Computed values

[DFT-r2SCAN] Zn at the Σ3 (112)[1-10] symmetric tilt grain boundary of bcc W, on the W site under the strongest compression, 1 solute/0.74 nm² (remark: this method missed its lab check): segregation energy from substitutional solution in bulk tungsten (negative when the solute is bound) = 0.09 eV